Relaxed structures from a DFT study of interstitial O near the interface of amorphous Al2O3 on amorphous InGaZnO4

They can include metastable forms and reference structures, such as a clean host or a free molecule. Learned potentials proposed many of the starting structures, and made any amorphous part.

A periodic cell (Al52Ga20In20O159Zn20, charge -2), relaxed in r2SCAN:
271
Lattice="11 0 0 0 11 0 0 0 25.6374" pbc="T T T"
O 0.339 9.986 0.23
Ga 8.315 4.037 0.329
O 7.597 9.437 0.281
In 2.803 4.008 0.423
Zn 6.968 0.25 0.609
Zn 3.574 0.668 0.614
O 5.701 7.274 0.713
In 9.479 9.154 1.002
O 5.861 3.295 1.143
In 3.648 7.575 1.079
In 0.253 6.2 1.229
O 1.528 7.862 1.182
O 3.941 5.441 1.436
O 7.711 5.44 1.407
Ga 5.846 5.464 1.415
O 9.12 2.932 1.585
Zn 0.043 2.962 1.564
O 3.38 9.973 1.564
O 0.415 1.026 1.73
O 3.083 2.28 1.653
Zn 1.512 9.804 1.83
O 0.844 4.515 2.33
O 5.891 0.354 2.374
Ga 5.842 2.208 2.547
O 9.681 7.532 2.499
O 8.83 10.635 2.477
Ga 10.384 0.38 3.082
Zn 8.337 5.997 3.132
O 4.245 7.88 3.125
O 6.134 5.749 3.301
Ga 2.847 2.089 3.442
In 4.305 10.016 3.437
Zn 8.832 3.021 3.455
O 0.405 9.788 3.501
O 1.025 6.771 3.724
O 7.175 2.177 3.846
O 4.61 2.713 3.909
Ga 10.714 8.049 3.962
Ga 1.282 4.929 4.075
In 7.393 10.993 4.105
O 2.894 0.419 4.172
Zn 4.837 4.725 4.181
Zn 2.826 7.231 4.236
O 9.289 4.653 4.324
O 10.102 1.534 4.495
O 1.696 3.058 4.462
In 5.938 7.474 4.461
O 5.981 9.53 4.562
O 3.101 5.312 4.726
Zn 1.592 10.24 5.038
O 7.901 6.992 5.071
O 2.904 8.873 5.222
Ga 5.703 2.431 5.525
O 8.752 10.096 5.481
Zn 0.088 2.956 5.665
O 6.107 4.231 5.691
O 10.64 8.156 5.779
O 6.636 0.948 5.975
O 0.755 4.902 5.97
In 8.201 5.051 6.018
O 5.039 6.875 6.265
In 2.73 4.041 6.443
In 9.735 0.578 6.488
O 4.115 2.326 6.617
In 8.668 8.291 6.632
O 0.795 10.769 6.748
Zn 0.235 6.558 6.757
In 3.785 8.302 7.003
Zn 2.722 0.925 7.109
O 9.703 2.635 7.068
O 1.46 2.505 7.209
Zn 5.61 5.378 7.431
O 9.371 6.347 7.44
O 4.132 10.409 7.358
O 1.682 7.676 7.664
In 6.324 10.831 7.663
O 7.031 8.84 7.838
O 7.428 4.452 7.874
Ga 0.773 9.306 7.896
O 3.948 4.502 8.094
O 8.412 0.415 8.165
In 8.063 2.557 8.533
Ga 4.381 2.702 8.573
O 10.082 9.057 8.643
O 6.05 1.877 8.664
In 0.217 3.043 8.815
O 3.296 1.17 9.146
Zn 8.555 5.517 9.074
O 4.151 8.338 9.106
O 5.884 6.12 9.296
Ga 3.852 10.232 9.265
O 1.913 9.769 9.354
O 10.904 1.125 9.585
Zn 2.207 7.624 9.629
O 9.434 3.807 9.677
In 6.277 8.149 9.667
O 5.675 10.393 9.848
O 1.681 3.88 10.017
In 9.32 10.918 10.012
Zn 1.606 0.52 10.117
O 8.289 7.072 10.249
Ga 9.956 7.903 10.153
Ga 4.646 5.264 10.331
O 4.527 3.396 10.409
O 0.451 6.916 10.398
Zn 6.087 1.275 10.567
O 8.039 1.51 10.601
O 3.165 6.391 10.771
Ga 2.862 2.984 11.205
O 9.741 9.364 11.324
In 1.192 5.311 11.601
O 2.183 1.367 11.704
In 9.203 2.823 11.734
O 3.392 9.34 11.807
O 5.417 5.9 12.012
Zn 7.507 6.258 11.973
Ga 4.225 7.483 11.964
O 5.904 8.453 11.961
O 5.203 1.197 12.246
O 10.969 3.65 12.26
O 8.115 4.513 12.372
Zn 5.024 10.297 12.368
O 2.829 4.219 12.541
O 10.124 1.023 12.75
Ga 0.943 1.226 13.041
Ga 9.808 8.926 13.129
O 8.318 7.727 13.215
Ga 2.305 9.098 13.312
Zn 4.357 4.861 13.425
O 0.561 8.262 13.403
O 3.263 7.332 13.493
O 0.565 5.611 13.623
Ga 5.943 2.004 13.682
O 7.797 2.152 13.739
Ga 6.711 8.416 13.77
O 1.559 10.725 13.907
O 5.885 3.81 13.999
Al 7.765 4.034 14.033
O 6.278 10.173 14.049
Al 0.09 3.976 14.056
O 1.033 2.495 14.309
Al 0.66 6.973 14.642
O 9.519 9.905 14.631
In 9.325 1.037 14.777
O 9.451 3.775 14.807
O 7.483 5.563 14.993
O 3.164 9.217 15.077
O 5.749 7.578 15.197
O 4.15 5.673 15.323
Al 3.672 7.486 15.309
O 5.337 1.42 15.365
O 10.234 7.224 15.624
O 2.001 6.756 15.716
Al 1.998 10.415 15.651
Al 6.208 10.902 15.664
O 3.099 3.386 15.809
Al 5.852 5.659 15.803
O 0.692 4.25 16.028
Al 8.662 6.468 16.018
Al 1.429 2.5 16.061
Al 2.471 5.031 16.065
Al 9.861 8.958 16.132
O 7.849 0.279 16.204
O 2.277 0.986 16.291
O 8.194 8.217 16.319
O 10.56 1.853 16.412
Al 4.615 2.736 16.397
O 0.521 9.641 16.351
Al 9.838 3.543 16.636
O 5.775 4.069 16.748
O 5.548 9.71 16.765
Al 6.533 8.182 16.913
O 8.947 5.11 17.14
O 8.098 2.768 17.193
O 6.679 6.354 17.333
O 3.982 7.63 17.267
Al 7.317 4.285 17.592
O 2.759 10.135 17.651
Al 7.919 1.121 17.761
O 2.549 5.188 17.834
Al 4.215 9.277 17.829
O 4.304 1.91 17.901
O 1.558 2.571 18.038
Al 2.648 1.031 18.133
Al 1.022 9.567 18.066
Al 2.762 6.85 18.332
O 10.331 3.479 18.459
O 1.398 7.926 18.525
O 10.185 9.063 18.462
O 6.496 0.496 18.594
Al 1.19 4.287 18.644
O 9.36 0.786 18.719
Al 10.915 1.777 18.666
O 6.79 8.463 18.674
O 0.905 0.197 18.801
O 0.135 5.718 18.813
Al 7.242 6.754 19.127
Al 9.496 5.002 19.214
Al 10.73 7.399 19.25
O 7.524 4.691 19.293
O 8.978 6.79 19.317
Al 5.125 1.461 19.434
O 4.578 9.288 19.59
Al 9.499 10.267 19.624
O 3.353 0.836 19.85
Al 6.408 9.909 19.781
O 3.483 6.714 19.934
O 1.889 4.253 20.344
O 5.955 6.328 20.267
O 0.487 1.919 20.442
O 5.989 2.75 20.382
O 8.013 10.175 20.466
Al 1.006 0.181 20.714
Al 6.173 4.563 20.726
Al 4.892 7.723 20.717
O 5.556 0.284 20.813
O 2.097 9.728 20.803
O 9.884 4.597 20.913
Al 3.787 10.414 20.937
O 0.184 7.417 20.954
O 10.504 10.306 21.014
Al 2.988 5.463 21.073
O 6.276 8.717 21.377
Al 1.312 3.01 21.518
O 4.417 4.541 21.606
Al 6.606 1.551 21.769
Al 0.149 5.74 21.83
Al 1.693 8.171 21.769
O 3.693 8.27 21.976
O 8.256 2.195 22.116
Al 7.65 9.582 22.127
O 7.256 4.825 22.157
O 1.918 6.327 22.167
Al 8.881 4.012 22.275
O 2.752 2.396 22.423
O 1.006 0.454 22.5
O 0.658 4.076 22.718
O 3.878 10.884 22.753
O 6.93 0.049 22.925
Al 4.193 3.3 22.861
Al 10.559 10.171 22.858
O 5.634 2.316 23.048
O 9.877 5.848 23.038
O 9.058 9.219 23.023
Al 2.481 0.829 23.263
O 0.859 8.893 23.256
O 5.131 6.449 23.546
Al 6.629 5.641 23.63
Al 4.221 7.904 23.607
Al 5.368 10.815 23.739
Al 8.76 1.705 23.823
O 9.407 3.38 23.904
O 10.062 0.538 24.186
O 5.462 9.089 24.216
Al 0.039 4.145 24.413
Al 9.382 6.63 24.445
O 7.659 6.957 24.361
O 4.172 3.464 24.613
O 6.839 4.312 24.763
O 2.913 8.086 24.751
O 2.154 0.631 24.938
Al 5.882 2.692 24.95
Al 1.136 8.484 24.988
O 5.221 0.814 25.211
O 7.566 1.806 25.15
Al 6.636 8.167 25.196
O 0.555 2.68 25.338
O 1.329 5.207 25.251
O 10.435 7.701 25.323
Al 0.436 0.847 25.434
O 9.805 5.194 25.545

A periodic cell (Al52Ga20In20O159Zn20, charge -1, net moment 1 μB), relaxed in r2SCAN:
271
Lattice="11 0 0 0 11 0 0 0 25.6374" pbc="T T T"
O 7.645 9.484 0.198
O 0.361 10.017 0.234
O 9.888 4.703 0.251
In 2.703 4.009 0.402
Ga 8.163 3.793 0.466
Zn 7.034 0.292 0.644
Zn 3.62 0.661 0.629
O 5.756 7.266 0.676
In 3.656 7.539 1.046
In 9.477 9.149 1.063
O 6.002 3.28 1.153
In 0.153 6.203 1.182
O 1.502 7.837 1.153
O 3.974 5.417 1.324
Ga 5.874 5.45 1.296
Zn 10.837 3.096 1.417
O 7.793 5.408 1.4
O 3.401 9.938 1.525
O 3.156 2.3 1.619
O 0.384 1.145 1.682
O 8.979 2.679 1.749
Zn 1.537 9.77 1.83
O 0.911 4.505 2.247
O 5.908 0.356 2.359
O 9.676 7.513 2.508
O 8.818 10.641 2.468
Ga 5.837 2.198 2.571
Ga 10.374 0.444 3.021
O 4.248 7.833 3.085
O 6.176 5.718 3.201
Zn 8.354 5.988 3.16
Ga 2.829 2.096 3.394
O 0.385 9.81 3.449
In 4.294 9.982 3.423
Zn 8.83 2.965 3.61
O 1.03 6.766 3.699
O 7.124 2.17 3.919
O 4.59 2.715 3.893
Ga 1.301 4.913 4.011
Ga 10.736 8.054 3.951
O 2.868 0.405 4.075
Zn 4.871 4.712 4.13
In 7.384 10.978 4.131
Zn 2.83 7.214 4.23
O 9.301 4.649 4.335
O 1.684 3.049 4.43
In 5.939 7.438 4.421
O 10.108 1.513 4.504
O 5.983 9.492 4.509
O 3.126 5.292 4.658
Zn 1.586 10.258 5.003
O 7.892 6.974 5.055
O 2.917 8.89 5.164
Ga 5.707 2.423 5.516
O 8.749 10.089 5.487
Zn 0.099 2.965 5.666
O 6.107 4.239 5.665
O 10.641 8.156 5.76
O 0.781 4.91 5.923
O 6.592 0.907 5.983
In 8.206 5.046 6.031
O 5.021 6.87 6.225
In 2.742 4.04 6.4
In 9.746 0.569 6.492
O 4.11 2.322 6.598
In 8.669 8.286 6.631
Zn 0.245 6.552 6.726
O 0.807 10.767 6.723
O 9.691 2.639 7.047
In 3.786 8.315 6.97
Zn 2.707 0.932 7.118
O 1.456 2.518 7.193
O 4.11 10.41 7.347
Zn 5.595 5.385 7.418
O 9.379 6.339 7.426
O 1.695 7.681 7.628
In 6.315 10.825 7.686
O 7.022 8.83 7.831
O 7.413 4.451 7.87
Ga 0.778 9.304 7.876
O 3.937 4.502 8.065
O 8.409 0.415 8.159
In 8.057 2.555 8.525
Ga 4.374 2.708 8.557
O 10.079 9.044 8.599
O 6.042 1.881 8.657
In 0.219 3.043 8.809
O 3.286 1.175 9.143
Zn 8.551 5.512 9.067
O 4.144 8.335 9.084
O 5.87 6.116 9.287
O 1.902 9.764 9.346
Ga 3.836 10.228 9.253
O 10.904 1.115 9.553
Zn 2.209 7.61 9.601
O 9.431 3.803 9.665
In 6.264 8.143 9.661
O 5.657 10.398 9.844
O 1.683 3.868 10.014
In 9.313 10.926 10.004
Zn 1.597 0.512 10.121
Ga 9.958 7.892 10.109
O 8.287 7.068 10.233
Ga 4.646 5.265 10.34
O 4.526 3.398 10.393
O 0.45 6.903 10.368
Zn 6.072 1.291 10.564
O 8.029 1.512 10.595
O 3.16 6.394 10.77
Ga 2.868 2.969 11.198
O 9.75 9.357 11.281
In 1.198 5.304 11.586
O 2.174 1.359 11.709
In 9.192 2.83 11.723
O 3.377 9.35 11.814
O 5.413 5.909 12.013
Zn 7.503 6.257 11.961
Ga 4.21 7.492 11.964
O 5.887 8.463 11.951
O 5.193 1.211 12.248
O 10.96 3.653 12.251
O 8.108 4.514 12.375
Zn 5.012 10.309 12.358
O 2.836 4.21 12.53
O 10.116 1.042 12.746
Ga 0.935 1.231 13.047
Ga 9.8 8.913 13.075
O 8.302 7.729 13.193
Ga 2.293 9.11 13.319
Zn 4.351 4.867 13.425
O 0.552 8.257 13.389
O 3.257 7.343 13.5
O 0.598 5.591 13.622
Ga 5.928 2.015 13.688
O 7.783 2.159 13.748
Ga 6.695 8.419 13.754
O 1.521 10.723 13.927
O 5.876 3.821 14.015
Al 0.078 3.971 14.041
Al 7.759 4.037 14.037
O 6.263 10.175 14.048
O 1.019 2.498 14.322
Al 0.665 6.964 14.622
O 9.497 9.918 14.56
In 9.315 1.054 14.773
O 9.45 3.779 14.813
O 7.479 5.56 15.007
O 3.124 9.215 15.098
O 5.75 7.584 15.201
O 4.141 5.675 15.329
Al 3.659 7.489 15.314
O 5.334 1.426 15.377
O 10.217 7.216 15.572
O 1.986 6.756 15.724
Al 1.953 10.407 15.673
Al 6.203 10.905 15.66
O 3.087 3.381 15.829
Al 5.844 5.654 15.808
Al 8.657 6.464 16.024
Al 9.839 8.953 16.013
Al 1.416 2.499 16.075
O 0.679 4.248 16.069
Al 2.463 5.031 16.071
O 7.85 0.272 16.209
O 2.248 0.977 16.312
O 8.204 8.225 16.326
O 10.549 1.857 16.435
Al 4.605 2.732 16.416
O 0.456 9.644 16.387
Al 9.843 3.554 16.647
O 5.764 4.07 16.772
O 5.54 9.722 16.771
Al 6.53 8.193 16.905
O 8.098 2.767 17.197
O 8.95 5.117 17.157
O 6.684 6.361 17.336
O 3.978 7.637 17.265
Al 7.319 4.281 17.599
O 2.722 10.124 17.673
Al 7.921 1.119 17.765
O 2.545 5.197 17.838
Al 4.197 9.286 17.825
O 4.287 1.886 17.915
Al 2.627 1.019 18.15
O 1.547 2.569 18.061
Al 0.982 9.559 18.108
Al 2.761 6.858 18.328
O 10.32 3.493 18.498
O 6.503 0.492 18.62
Al 1.188 4.297 18.641
O 1.394 7.918 18.556
O 10.221 9.076 18.623
Al 10.907 1.79 18.683
O 6.798 8.474 18.672
O 0.889 0.207 18.837
O 9.348 0.805 18.755
O 0.136 5.725 18.873
Al 7.24 6.766 19.116
Al 9.493 5.021 19.239
O 7.526 4.668 19.309
O 8.968 6.796 19.338
Al 10.723 7.409 19.303
Al 5.103 1.439 19.445
O 4.583 9.287 19.589
Al 9.508 10.305 19.681
Al 6.415 9.911 19.769
O 3.341 0.803 19.88
O 3.501 6.727 19.926
O 1.92 4.257 20.325
O 5.961 6.327 20.256
O 5.959 2.736 20.391
O 0.483 1.941 20.478
O 8.015 10.161 20.505
Al 1.022 0.212 20.732
Al 6.147 4.564 20.71
Al 4.898 7.72 20.703
O 5.557 0.258 20.837
O 2.058 9.719 20.822
O 9.835 4.692 20.989
Al 3.003 5.47 21.048
O 0.138 7.431 21.025
Al 3.775 10.361 20.974
O 10.472 10.403 21.102
O 6.289 8.686 21.386
Al 1.348 3.041 21.511
O 4.425 4.552 21.597
Al 6.567 1.523 21.753
Al 1.687 8.174 21.775
Al 0.181 5.753 21.896
O 8.236 2.112 22.036
O 3.716 8.342 21.961
Al 8.776 3.868 22.13
O 7.238 4.795 22.149
O 1.966 6.366 22.142
Al 7.63 9.555 22.128
O 2.779 2.418 22.411
O 1.069 0.449 22.534
O 0.709 4.125 22.689
O 3.903 10.908 22.785
Al 4.208 3.328 22.865
Al 10.649 10.248 22.882
O 6.977 0.016 22.967
O 9.11 9.041 22.992
O 5.651 2.324 23.056
Al 2.53 0.882 23.288
O 10.164 6.001 23.325
O 0.809 8.87 23.287
O 5.155 6.465 23.503
Al 6.679 5.681 23.62
Al 4.23 7.911 23.59
O 9.408 3.42 23.722
Al 8.79 1.739 23.77
Al 9.4 7.463 23.829
Al 5.39 10.819 23.769
O 10.043 0.517 24.145
O 7.688 7.084 24.195
O 5.447 9.101 24.23
Al 10.93 4.305 24.323
O 4.144 3.45 24.622
O 2.911 8.081 24.73
O 6.778 4.389 24.811
Al 5.852 2.719 24.935
O 2.182 0.707 24.962
Al 1.134 8.469 25.025
O 7.633 1.922 25.136
O 5.288 0.844 25.227
O 0.52 2.722 25.239
O 1.278 5.277 25.203
Al 6.656 8.196 25.169
O 10.341 7.738 25.324
Al 0.459 0.881 25.45

A periodic cell (Al52Ga20In20O159Zn20, charge -1, net moment 1 μB), relaxed in r2SCAN:
271
Lattice="11 0 0 0 11 0 0 0 25.6374" pbc="T T T"
O 7.642 9.483 0.205
O 0.36 10.017 0.231
O 9.876 4.736 0.254
In 2.685 3.995 0.403
Ga 8.188 3.774 0.454
Zn 7.032 0.291 0.648
Zn 3.622 0.651 0.633
O 5.758 7.247 0.667
In 3.655 7.524 1.046
In 9.48 9.151 1.061
O 5.991 3.272 1.158
In 0.149 6.206 1.186
O 1.501 7.836 1.156
O 3.97 5.404 1.312
Ga 5.872 5.418 1.257
Zn 10.856 3.088 1.441
O 7.806 5.381 1.419
O 3.404 9.93 1.53
O 3.16 2.291 1.622
O 0.409 1.127 1.697
O 8.994 2.663 1.742
Zn 1.537 9.778 1.828
O 0.928 4.507 2.242
O 5.909 0.349 2.361
O 9.675 7.511 2.51
O 8.822 10.637 2.47
Ga 5.832 2.189 2.575
Ga 10.379 0.438 3.024
O 4.25 7.82 3.083
O 6.182 5.705 3.174
Zn 8.365 5.989 3.172
Ga 2.826 2.086 3.395
In 4.294 9.972 3.427
O 0.389 9.804 3.454
Zn 8.83 2.958 3.6
O 1.03 6.761 3.703
O 7.125 2.165 3.917
O 4.588 2.708 3.897
Ga 1.308 4.908 4.011
Ga 10.739 8.052 3.952
O 2.874 0.4 4.085
Zn 4.877 4.704 4.112
In 7.385 10.971 4.13
Zn 2.831 7.207 4.231
O 9.308 4.636 4.336
O 1.682 3.043 4.428
In 5.941 7.423 4.409
O 10.108 1.508 4.507
O 5.989 9.477 4.502
O 3.134 5.284 4.654
O 7.892 6.96 5.049
Zn 1.589 10.251 5.006
O 2.922 8.884 5.162
Ga 5.709 2.42 5.516
O 8.749 10.083 5.489
Zn 0.099 2.963 5.665
O 6.109 4.237 5.657
O 10.639 8.149 5.762
O 0.788 4.907 5.923
O 6.589 0.9 5.98
In 8.21 5.032 6.031
O 5.027 6.866 6.22
In 2.747 4.036 6.399
In 9.748 0.565 6.492
O 4.113 2.319 6.601
In 8.667 8.278 6.628
Zn 0.246 6.548 6.726
O 0.808 10.761 6.725
O 9.692 2.636 7.048
In 3.792 8.309 6.969
Zn 2.709 0.928 7.117
O 1.458 2.514 7.193
O 4.112 10.406 7.345
Zn 5.597 5.382 7.415
O 9.378 6.332 7.424
O 1.698 7.678 7.627
In 6.318 10.82 7.685
O 7.024 8.824 7.83
O 7.411 4.444 7.87
Ga 0.779 9.3 7.878
O 3.94 4.499 8.064
O 8.411 0.411 8.158
In 8.059 2.55 8.528
Ga 4.377 2.705 8.558
O 10.081 9.04 8.602
O 6.045 1.876 8.659
In 0.221 3.039 8.808
O 3.289 1.17 9.143
Zn 8.548 5.508 9.067
O 4.146 8.331 9.082
O 5.873 6.113 9.286
O 1.905 9.76 9.347
Ga 3.838 10.224 9.252
O 10.907 1.111 9.553
Zn 2.212 7.605 9.6
O 9.432 3.8 9.666
In 6.266 8.139 9.662
O 5.66 10.392 9.843
O 1.684 3.865 10.015
In 9.316 10.922 10.004
Zn 1.6 0.509 10.123
Ga 9.96 7.888 10.112
O 8.289 7.064 10.234
Ga 4.649 5.263 10.341
O 4.527 3.395 10.393
O 0.452 6.899 10.369
Zn 6.075 1.284 10.565
O 8.032 1.507 10.596
O 3.163 6.392 10.771
Ga 2.869 2.968 11.199
O 9.752 9.354 11.283
In 1.199 5.301 11.588
O 2.175 1.357 11.71
In 9.194 2.826 11.726
O 3.379 9.348 11.816
O 5.415 5.907 12.015
Zn 7.505 6.254 11.964
Ga 4.211 7.489 11.966
O 5.888 8.461 11.954
O 5.196 1.208 12.249
O 10.961 3.651 12.253
O 8.109 4.511 12.377
Zn 5.013 10.307 12.362
O 2.838 4.208 12.531
O 10.118 1.039 12.749
Ga 0.937 1.23 13.05
Ga 9.801 8.911 13.078
O 8.303 7.728 13.196
Ga 2.295 9.108 13.322
Zn 4.352 4.865 13.427
O 0.553 8.256 13.392
O 3.259 7.341 13.503
O 0.599 5.59 13.624
Ga 5.929 2.013 13.69
O 7.784 2.157 13.75
Ga 6.696 8.417 13.756
O 1.523 10.722 13.93
O 5.877 3.818 14.016
Al 0.079 3.97 14.044
Al 7.76 4.035 14.04
O 6.263 10.174 14.051
O 1.021 2.497 14.324
Al 0.667 6.962 14.624
O 9.498 9.916 14.563
In 9.317 1.053 14.775
O 9.451 3.778 14.816
O 7.479 5.558 15.009
O 3.125 9.214 15.101
O 5.751 7.583 15.204
O 4.142 5.673 15.332
Al 3.66 7.487 15.317
O 5.334 1.425 15.379
O 10.218 7.214 15.574
O 1.988 6.755 15.726
Al 1.954 10.406 15.676
Al 6.204 10.904 15.663
O 3.088 3.38 15.833
Al 5.845 5.653 15.812
Al 8.659 6.462 16.026
Al 9.84 8.952 16.016
Al 1.417 2.498 16.078
O 0.681 4.247 16.07
Al 2.464 5.029 16.075
O 7.851 0.271 16.211
O 2.249 0.976 16.315
O 8.205 8.223 16.33
O 10.55 1.856 16.438
Al 4.606 2.731 16.418
O 0.457 9.643 16.391
Al 9.843 3.552 16.65
O 5.766 4.069 16.775
O 5.541 9.721 16.774
Al 6.531 8.192 16.909
O 8.099 2.766 17.2
O 8.95 5.116 17.16
O 6.684 6.361 17.34
O 3.979 7.636 17.269
Al 7.319 4.28 17.603
O 2.724 10.123 17.676
Al 7.922 1.118 17.768
O 2.546 5.196 17.843
Al 4.198 9.285 17.829
O 4.288 1.885 17.918
O 1.548 2.569 18.065
Al 0.983 9.559 18.111
Al 2.629 1.018 18.153
Al 2.762 6.857 18.332
O 10.32 3.492 18.501
O 6.504 0.491 18.623
Al 1.188 4.296 18.645
O 1.395 7.917 18.559
O 10.222 9.075 18.628
Al 10.908 1.79 18.687
O 6.799 8.474 18.676
O 0.89 0.207 18.84
O 9.349 0.804 18.758
O 0.135 5.724 18.875
Al 7.241 6.766 19.119
Al 9.493 5.02 19.241
O 7.526 4.668 19.313
O 8.968 6.795 19.341
Al 10.724 7.408 19.305
Al 5.104 1.439 19.449
O 4.585 9.288 19.593
Al 9.509 10.305 19.685
Al 6.416 9.912 19.773
O 3.343 0.803 19.883
O 3.503 6.727 19.931
O 1.916 4.258 20.331
O 5.963 6.328 20.262
O 5.96 2.736 20.396
O 0.483 1.941 20.481
O 8.015 10.161 20.508
Al 1.021 0.212 20.735
Al 6.147 4.564 20.715
Al 4.899 7.72 20.71
O 5.56 0.259 20.842
O 2.057 9.72 20.824
O 9.833 4.69 20.992
O 0.14 7.43 21.026
Al 3.775 10.361 20.978
Al 3.002 5.47 21.053
O 10.472 10.403 21.107
O 6.289 8.689 21.392
Al 1.344 3.041 21.517
O 4.425 4.55 21.599
Al 6.568 1.527 21.757
Al 1.686 8.174 21.778
Al 0.179 5.752 21.9
O 8.239 2.116 22.04
O 3.714 8.347 21.964
Al 8.777 3.873 22.139
O 1.965 6.364 22.148
Al 7.631 9.558 22.132
O 7.235 4.793 22.16
O 2.778 2.419 22.414
O 1.07 0.45 22.538
O 0.698 4.121 22.695
O 3.905 10.911 22.788
Al 4.207 3.329 22.868
Al 10.65 10.249 22.888
O 6.98 0.02 22.974
O 9.11 9.043 22.996
O 5.654 2.331 23.062
Al 2.531 0.883 23.293
O 10.155 6.002 23.319
O 0.811 8.87 23.288
O 5.151 6.468 23.495
Al 6.674 5.687 23.624
Al 4.228 7.913 23.592
O 9.393 3.425 23.74
Al 8.786 1.736 23.772
Al 9.399 7.463 23.83
Al 5.391 10.819 23.772
O 10.043 0.52 24.149
O 7.685 7.088 24.197
O 5.446 9.102 24.235
Al 10.923 4.303 24.333
O 4.137 3.447 24.625
O 2.91 8.077 24.734
O 6.757 4.412 24.84
Al 5.844 2.72 24.943
O 2.187 0.701 24.966
Al 1.133 8.469 25.028
O 7.63 1.934 25.139
O 5.291 0.843 25.23
O 1.268 5.28 25.203
Al 6.655 8.197 25.173
O 0.521 2.725 25.251
O 10.34 7.741 25.323
Al 0.466 0.887 25.456
